Calculated properties

## C1 Ge1 Na4 S6 (space group Cm)
RPBE results
formation energy: -0.66 eV/atom